Relaxed structures from a DFT study of interstitial N at the C core of the 90° Shockley partial in SiC (F-43m)

They can include metastable forms and reference structures, such as a clean host or a free molecule. Learned potentials proposed many of the starting structures, and made any amorphous part.

The defect in the perfect supercell (C288NSi288, charge +3, net moment 1.1 μB), relaxed in r2SCAN:
577
Lattice="16.0065 -15.0911 0 16.0065 15.0911 0 0 0 12.3218" pbc="T T T"
C 16.007 -13.21 0.004
Si 17.787 -12.578 0.002
C 12.45 -10.694 0.004
C 17.786 -10.692 0.004
Si 14.228 -10.064 0.002
Si 19.563 -10.063 0.002
C 8.895 -8.176 0.004
C 14.228 -8.179 0.004
C 19.563 -8.175 0.003
Si 10.673 -7.547 0.002
Si 16.004 -7.549 0.002
Si 21.334 -7.546 0.002
C 10.672 -5.662 0.004
C 16.002 -5.663 0.003
C 21.316 -5.658 0.003
C 26.195 -5.319 0.002
Si 7.12 -5.031 0.003
Si 12.45 -5.034 0.002
Si 17.775 -5.031 0.002
Si 23.064 -5.01 0.003
C 28.439 -3.193 0.003
C 7.118 -3.145 0.004
C 12.45 -3.148 0.003
C 17.78 -3.146 0.003
C 23.105 -3.134 0.003
Si 3.568 -2.513 0.003
Si 8.896 -2.518 0.002
Si 14.228 -2.52 0.002
Si 19.553 -2.512 0.003
Si 24.861 -2.469 0.003
C 3.562 -0.627 0.004
C 8.895 -0.631 0.004
C 14.229 -0.634 0.003
C 19.56 -0.628 0.003
C 24.888 -0.606 0.003
C 30.231 -0.639 0.004
Si 0.006 -0.003 0.003
Si 5.341 0.001 0.003
Si 10.674 -0.008 0.002
Si 16.007 -0.004 0.002
Si 21.335 0.007 0.003
Si 26.675 0.006 0.003
C 5.341 1.89 0.004
C 10.675 1.88 0.003
C 16.009 1.883 0.003
C 21.341 1.889 0.003
C 26.677 1.885 0.004
Si 7.119 2.512 0.002
Si 12.459 2.492 0.002
Si 17.788 2.513 0.003
Si 23.117 2.523 0.003
Si 28.457 2.515 0.003
C 7.122 4.41 0.003
C 12.46 4.382 0.003
C 17.789 4.4 0.003
C 23.121 4.405 0.004
Si 8.9 5.01 0.003
Si 14.243 5.011 0.003
Si 19.569 5.03 0.003
Si 24.901 5.032 0.003
C 14.244 6.906 0.003
C 19.569 6.917 0.004
C 8.933 6.95 0.003
Si 10.767 7.266 0.003
Si 16.031 7.539 0.003
Si 21.349 7.546 0.003
N 11.228 9.039 0.003
C 16.03 9.43 0.003
C 21.349 9.432 0.004
Si 12.747 10.064 0.004
Si 17.811 10.062 0.003
C 17.794 11.947 0.004
Si 14.25 12.577 0.003
Si 15.119 -12.579 1.543
C 15.118 -10.694 1.544
C 20.457 -10.689 1.543
Si 11.561 -10.062 1.543
Si 16.895 -10.064 1.542
C 11.561 -8.178 1.544
C 16.895 -8.178 1.543
C 22.237 -8.171 1.54
Si 8.007 -7.546 1.543
Si 13.339 -7.548 1.542
Si 18.669 -7.548 1.542
C 8.007 -5.66 1.544
C 13.338 -5.663 1.544
C 18.663 -5.661 1.544
Si 9.785 -5.032 1.543
Si 15.114 -5.034 1.542
Si 20.429 -5.026 1.546
C 4.452 -3.144 1.545
C 9.784 -3.147 1.544
C 15.116 -3.148 1.543
C 20.444 -3.142 1.544
Si 6.231 -2.516 1.543
Si 11.562 -2.52 1.542
Si 16.891 -2.517 1.542
Si 22.212 -2.502 1.549
C 0.893 -0.63 1.544
C 6.229 -0.629 1.544
C 11.563 -0.633 1.544
C 16.895 -0.631 1.543
C 22.225 -0.623 1.545
C 27.566 -0.636 1.54
Si 2.674 0.001 1.543
Si 8.007 -0.004 1.543
Si 13.342 -0.01 1.543
Si 18.671 0.001 1.543
Si 23.997 0.02 1.547
Si 29.347 0 1.545
C 2.671 1.886 1.544
C 8.006 1.885 1.544
C 13.344 1.877 1.545
C 18.675 1.886 1.543
C 24.006 1.895 1.545
C 29.346 1.881 1.543
Si 4.449 2.515 1.543
Si 9.785 2.5 1.544
Si 15.124 2.506 1.544
Si 20.452 2.518 1.543
Si 25.788 2.519 1.543
C 9.789 4.395 1.545
C 15.124 4.395 1.545
C 20.455 4.403 1.544
C 25.789 4.401 1.544
Si 6.225 5.029 1.545
Si 16.906 5.025 1.544
Si 22.233 5.033 1.544
C 16.906 6.914 1.546
C 22.235 6.918 1.544
Si 18.687 7.544 1.545
C 18.686 9.431 1.546
Si 20.465 10.061 1.544
C 15.127 11.943 1.546
Si 16.912 12.58 1.544
C 23.928 -5.654 1.565
C 25.756 -3.07 1.565
Si 27.568 -2.513 1.558
Si 11.583 4.966 1.565
C 11.602 6.859 1.581
Si 8.001 7.544 1.557
Si 13.386 7.513 1.559
C 13.409 9.413 1.581
Si 15.187 10.062 1.566
Si 25.599 -4.898 1.735
C 16.008 -13.208 3.084
Si 17.787 -12.577 3.083
C 12.451 -10.693 3.084
C 17.787 -10.692 3.084
Si 14.229 -10.063 3.083
Si 19.563 -10.063 3.083
C 8.895 -8.176 3.084
C 14.228 -8.179 3.084
C 19.563 -8.176 3.082
Si 10.673 -7.547 3.083
Si 16.004 -7.549 3.082
Si 21.335 -7.548 3.085
C 10.672 -5.662 3.084
C 16.002 -5.663 3.084
C 21.312 -5.659 3.091
Si 7.12 -5.031 3.084
Si 12.449 -5.033 3.082
Si 17.774 -5.031 3.084
Si 23.061 -5.016 3.123
C 7.118 -3.145 3.085
C 12.45 -3.148 3.084
C 17.78 -3.146 3.083
C 23.104 -3.133 3.092
C 28.456 -3.146 3.084
Si 3.566 -2.514 3.084
Si 8.896 -2.517 3.083
Si 14.228 -2.52 3.083
Si 19.552 -2.512 3.085
Si 24.866 -2.465 3.123
C 3.561 -0.629 3.085
C 8.895 -0.631 3.084
C 14.23 -0.634 3.084
C 19.56 -0.628 3.083
C 24.889 -0.602 3.092
C 30.236 -0.632 3.084
Si 0.005 0 3.084
Si 5.34 -0.001 3.083
Si 10.674 -0.007 3.083
Si 16.007 -0.004 3.083
Si 21.334 0.008 3.085
Si 26.677 0.006 3.086
C 5.339 1.887 3.084
C 10.675 1.882 3.085
C 16.009 1.882 3.084
C 21.34 1.89 3.084
C 26.678 1.886 3.083
Si 7.116 2.512 3.084
Si 12.459 2.493 3.09
Si 17.788 2.513 3.083
Si 23.117 2.523 3.085
Si 28.457 2.515 3.083
C 7.117 4.402 3.083
C 12.466 4.38 3.099
C 17.79 4.4 3.084
C 23.121 4.405 3.084
Si 8.893 5.022 3.087
Si 14.245 5.014 3.091
Si 19.569 5.03 3.084
Si 24.901 5.032 3.083
C 8.894 6.917 3.083
C 14.248 6.904 3.096
C 19.57 6.916 3.085
Si 10.665 7.534 3.086
Si 16.029 7.537 3.091
Si 21.349 7.546 3.084
C 10.661 9.439 3.061
C 16.034 9.425 3.1
C 21.349 9.432 3.086
Si 12.46 10.07 3.086
Si 17.811 10.061 3.091
C 17.792 11.946 3.086
Si 14.237 12.578 3.087
Si 15.119 -12.578 4.623
C 15.118 -10.693 4.624
C 20.455 -10.69 4.624
Si 11.562 -10.062 4.623
Si 16.896 -10.063 4.623
C 11.561 -8.178 4.625
C 16.895 -8.178 4.624
C 22.231 -8.173 4.623
Si 8.008 -7.545 4.623
Si 13.338 -7.549 4.623
Si 18.669 -7.547 4.623
Si 24.003 -7.547 4.628
C 8.008 -5.66 4.625
C 13.337 -5.664 4.624
C 18.662 -5.661 4.626
C 24.001 -5.656 4.626
Si 9.785 -5.032 4.623
Si 15.113 -5.034 4.622
Si 20.429 -5.026 4.632
Si 25.777 -5.022 4.641
C 4.452 -3.144 4.625
C 9.784 -3.146 4.625
C 15.115 -3.149 4.623
C 20.441 -3.141 4.626
C 25.782 -3.138 4.626
Si 6.231 -2.515 4.624
Si 11.562 -2.519 4.623
Si 16.89 -2.517 4.623
Si 22.211 -2.501 4.632
Si 27.567 -2.509 4.628
C 0.892 -0.631 4.624
C 6.229 -0.629 4.625
C 11.563 -0.632 4.624
C 16.895 -0.632 4.623
C 22.224 -0.621 4.626
C 27.566 -0.63 4.624
Si 2.672 -0.001 4.623
Si 8.007 -0.002 4.623
Si 13.343 -0.009 4.625
Si 18.671 0.001 4.623
Si 23.997 0.019 4.632
Si 29.348 0.001 4.625
C 2.67 1.885 4.624
C 8.007 1.886 4.624
C 13.345 1.877 4.628
C 18.675 1.886 4.623
C 24.006 1.896 4.627
C 29.346 1.883 4.624
Si 4.448 2.514 4.623
Si 9.785 2.51 4.624
Si 15.124 2.506 4.626
Si 20.452 2.519 4.623
Si 25.788 2.518 4.624
C 9.786 4.401 4.624
C 15.127 4.394 4.628
C 20.456 4.403 4.624
C 25.79 4.401 4.624
Si 6.224 5.028 4.624
Si 11.565 5.023 4.626
Si 16.907 5.024 4.626
Si 22.234 5.034 4.624
C 11.563 6.92 4.62
C 16.907 6.912 4.629
C 22.235 6.918 4.624
Si 13.348 7.54 4.626
Si 18.687 7.543 4.626
C 13.338 9.429 4.62
C 18.687 9.43 4.629
Si 15.127 10.06 4.627
Si 20.465 10.061 4.626
C 15.12 11.944 4.624
Si 16.903 12.576 4.624
C 16.008 -13.208 6.165
Si 17.787 -12.578 6.163
C 12.45 -10.693 6.165
C 17.786 -10.692 6.164
Si 14.228 -10.063 6.163
Si 19.563 -10.063 6.163
C 8.895 -8.176 6.165
C 14.228 -8.179 6.165
C 19.562 -8.175 6.164
Si 10.673 -7.547 6.163
Si 16.004 -7.549 6.163
Si 21.336 -7.546 6.163
C 10.673 -5.662 6.165
C 16 -5.663 6.164
C 21.333 -5.657 6.163
Si 7.122 -5.03 6.164
Si 12.449 -5.034 6.163
Si 17.771 -5.031 6.163
Si 23.104 -5.023 6.163
C 7.119 -3.144 6.165
C 12.45 -3.148 6.164
C 17.778 -3.146 6.164
C 23.111 -3.138 6.164
C 28.456 -3.146 6.164
Si 3.563 -2.515 6.164
Si 8.897 -2.516 6.163
Si 14.228 -2.521 6.163
Si 19.55 -2.51 6.163
Si 24.886 -2.503 6.164
C 3.56 -0.63 6.165
C 8.896 -0.63 6.164
C 14.231 -0.636 6.164
C 19.558 -0.626 6.164
C 24.894 -0.622 6.164
C 30.235 -0.632 6.164
Si 0.003 -0.001 6.164
Si 5.339 -0.001 6.163
Si 10.675 -0.004 6.163
Si 16.008 -0.005 6.163
Si 21.332 0.01 6.164
Si 26.675 0.005 6.164
C 5.338 1.886 6.164
C 10.675 1.885 6.164
C 16.011 1.881 6.164
C 21.34 1.892 6.164
C 26.677 1.886 6.164
Si 7.116 2.513 6.163
Si 12.454 2.508 6.163
Si 17.789 2.512 6.164
Si 23.116 2.526 6.164
Si 28.457 2.515 6.164
C 7.117 4.402 6.164
C 12.455 4.401 6.164
C 17.792 4.398 6.164
C 23.121 4.407 6.165
Si 8.893 5.026 6.163
Si 14.237 5.024 6.164
Si 19.571 5.03 6.164
Si 24.901 5.032 6.164
C 8.894 6.918 6.164
C 14.233 6.914 6.164
C 19.572 6.915 6.164
Si 10.672 7.54 6.164
Si 16.017 7.541 6.164
Si 21.351 7.546 6.164
C 10.672 9.431 6.164
C 16.01 9.428 6.164
C 21.351 9.432 6.165
Si 12.455 10.062 6.164
Si 17.795 10.06 6.164
C 17.789 11.945 6.165
Si 14.233 12.577 6.164
Si 15.119 -12.578 7.703
C 15.118 -10.693 7.705
C 20.455 -10.69 7.704
Si 11.562 -10.062 7.704
Si 16.895 -10.063 7.703
C 11.561 -8.178 7.705
C 16.895 -8.178 7.705
C 22.231 -8.173 7.704
Si 8.008 -7.545 7.704
Si 13.338 -7.549 7.703
Si 18.669 -7.548 7.703
Si 24.003 -7.547 7.699
C 8.008 -5.66 7.705
C 13.337 -5.663 7.705
C 18.662 -5.661 7.701
C 24.001 -5.656 7.702
Si 9.785 -5.032 7.704
Si 15.113 -5.034 7.703
Si 20.429 -5.026 7.695
Si 25.777 -5.023 7.686
C 4.452 -3.144 7.704
C 9.784 -3.146 7.705
C 15.115 -3.149 7.704
C 20.441 -3.141 7.701
C 25.782 -3.138 7.702
Si 6.231 -2.515 7.703
Si 11.562 -2.519 7.703
Si 16.89 -2.517 7.704
Si 22.211 -2.502 7.695
Si 27.567 -2.509 7.7
C 0.892 -0.631 7.705
C 6.228 -0.629 7.705
C 11.563 -0.632 7.704
C 16.895 -0.632 7.704
C 22.224 -0.621 7.702
C 27.565 -0.63 7.705
Si 2.672 -0.001 7.703
Si 8.007 -0.002 7.703
Si 13.343 -0.009 7.701
Si 18.67 0.001 7.704
Si 23.997 0.019 7.696
Si 29.348 0.001 7.703
C 2.67 1.885 7.705
C 8.007 1.886 7.704
C 13.345 1.877 7.699
C 18.675 1.886 7.704
C 24.006 1.896 7.702
C 29.346 1.883 7.705
Si 4.448 2.514 7.703
Si 9.785 2.51 7.703
Si 15.124 2.506 7.701
Si 20.452 2.519 7.704
Si 25.788 2.518 7.704
C 9.786 4.401 7.704
C 15.127 4.394 7.699
C 20.456 4.403 7.705
C 25.79 4.401 7.705
Si 6.224 5.028 7.702
Si 11.565 5.023 7.701
Si 16.907 5.024 7.701
Si 22.234 5.034 7.705
C 11.563 6.92 7.707
C 16.907 6.912 7.7
C 22.235 6.918 7.705
Si 13.348 7.54 7.701
Si 18.687 7.543 7.702
C 13.338 9.429 7.707
C 18.686 9.43 7.7
Si 15.127 10.06 7.701
Si 20.465 10.061 7.702
C 15.12 11.944 7.704
Si 16.903 12.576 7.703
C 16.008 -13.208 9.245
Si 17.787 -12.578 9.243
C 12.451 -10.693 9.245
C 17.787 -10.692 9.245
Si 14.229 -10.063 9.243
Si 19.563 -10.063 9.243
C 8.895 -8.176 9.246
C 14.228 -8.179 9.245
C 19.562 -8.176 9.245
Si 10.673 -7.547 9.244
Si 16.004 -7.549 9.243
Si 21.335 -7.548 9.241
C 10.673 -5.662 9.245
C 16.002 -5.663 9.244
C 21.312 -5.659 9.236
Si 7.12 -5.031 9.244
Si 12.449 -5.033 9.243
Si 17.774 -5.031 9.242
Si 23.061 -5.016 9.205
C 7.118 -3.145 9.245
C 12.45 -3.148 9.245
C 17.78 -3.146 9.244
C 23.104 -3.133 9.235
C 28.456 -3.146 9.244
Si 3.566 -2.514 9.243
Si 8.896 -2.517 9.243
Si 14.228 -2.52 9.243
Si 19.552 -2.512 9.242
Si 24.866 -2.465 9.205
C 3.561 -0.629 9.245
C 8.896 -0.63 9.245
C 14.23 -0.634 9.243
C 19.56 -0.628 9.244
C 24.889 -0.603 9.236
C 30.236 -0.632 9.245
Si 0.004 0 9.243
Si 5.34 -0.001 9.243
Si 10.674 -0.007 9.243
Si 16.007 -0.004 9.243
Si 21.334 0.008 9.243
Si 26.677 0.006 9.242
C 5.339 1.887 9.245
C 10.676 1.882 9.243
C 16.009 1.882 9.243
C 21.34 1.89 9.245
C 26.678 1.886 9.246
Si 7.116 2.512 9.243
Si 12.459 2.493 9.236
Si 17.788 2.513 9.244
Si 23.117 2.523 9.243
Si 28.457 2.515 9.244
C 7.117 4.402 9.245
C 12.466 4.38 9.228
C 17.79 4.4 9.244
C 23.121 4.405 9.245
Si 8.893 5.022 9.24
Si 14.245 5.014 9.236
Si 19.569 5.03 9.244
Si 24.901 5.032 9.244
C 8.894 6.917 9.244
C 14.248 6.904 9.231
C 19.57 6.916 9.244
Si 10.665 7.534 9.241
Si 16.029 7.537 9.236
Si 21.349 7.546 9.244
C 16.034 9.425 9.228
C 21.349 9.432 9.244
Si 12.46 10.07 9.242
Si 17.81 10.061 9.237
C 17.792 11.946 9.244
Si 14.237 12.578 9.241
C 10.661 9.439 9.266
Si 25.599 -4.898 10.592
C 11.602 6.859 10.746
C 13.409 9.413 10.747
Si 15.118 -12.578 10.784
C 15.118 -10.694 10.786
C 20.457 -10.689 10.785
Si 11.561 -10.062 10.784
Si 16.895 -10.064 10.784
C 11.561 -8.178 10.786
C 16.895 -8.178 10.785
C 22.237 -8.171 10.788
Si 8.007 -7.546 10.784
Si 13.339 -7.548 10.784
Si 18.669 -7.548 10.784
C 8.007 -5.66 10.786
C 13.338 -5.663 10.785
C 18.663 -5.661 10.783
C 23.928 -5.654 10.762
Si 9.785 -5.032 10.784
Si 15.114 -5.034 10.783
Si 20.429 -5.026 10.781
C 4.452 -3.144 10.785
C 9.784 -3.147 10.785
C 15.116 -3.148 10.784
C 20.443 -3.142 10.783
C 25.756 -3.07 10.763
Si 6.231 -2.515 10.784
Si 11.562 -2.52 10.784
Si 16.891 -2.517 10.784
Si 22.212 -2.502 10.779
Si 27.568 -2.513 10.771
C 0.893 -0.63 10.785
C 6.229 -0.629 10.785
C 11.563 -0.633 10.784
C 16.895 -0.631 10.784
C 22.225 -0.623 10.783
C 27.566 -0.636 10.789
Si 2.674 0.001 10.784
Si 8.007 -0.004 10.784
Si 13.342 -0.01 10.783
Si 18.671 0.001 10.784
Si 23.997 0.019 10.781
Si 29.347 0 10.783
C 2.671 1.886 10.785
C 8.006 1.885 10.784
C 13.344 1.877 10.782
C 18.675 1.886 10.785
C 24.006 1.895 10.784
C 29.346 1.881 10.786
Si 4.449 2.515 10.784
Si 9.785 2.501 10.783
Si 15.124 2.506 10.783
Si 20.452 2.518 10.785
Si 25.788 2.519 10.784
C 9.789 4.395 10.782
C 15.124 4.395 10.782
C 20.455 4.402 10.785
C 25.789 4.401 10.786
Si 6.225 5.029 10.782
Si 11.584 4.966 10.762
Si 16.906 5.025 10.784
Si 22.233 5.033 10.785
C 16.906 6.914 10.783
C 22.235 6.918 10.786
Si 8.001 7.544 10.77
Si 13.386 7.513 10.768
Si 18.687 7.544 10.784
C 18.686 9.431 10.783
Si 15.187 10.062 10.762
Si 20.465 10.061 10.784
C 15.127 11.943 10.783
Si 16.912 12.579 10.783
